{"formula": "diamond cubic elemental silicon", "case": "vanadium in an interstitial position, charge +2, spin 3/2, about Td symmetry, nucleus: V with 10 Si at 2.47 to 2.76 Å, part of the defect and with the most spin", "xc": "HSE06 hybrid DFT", "remark": "transition-metal guests' couplings missed their lab check; the orbital term is left out, and may be large", "isotropic ⁵¹V hyperfine coupling a [MHz]": -64.7, "axial ⁵¹V hyperfine coupling b (A∥ = a + 2b) [MHz]": 0.00}